- tetragonal ordered Sr0.5Ca0.5Br2 in P4/nmm, tetragonal: r²SCAN+D3(BJ) enthalpy of formation -2.3 eV per atom
- tetragonal NbLuN2F2 in P-4m2, tetragonal: revTPSS calculated minimum direct band gap 2.041 eV
- m-hafnium oxide, (001) biaxial strain, ε = -2%: PW91 calculated band gap 4.1 eV [expt.: unstrained HfO2 (monoclinic, P21/c): band gap = 6.0 eV (approximate)]
- hexagonal TiRuCN in P63mc, hexagonal, under an applied pressure of 6 GPa: DFT-r2SCAN relative volume variation -3.826 %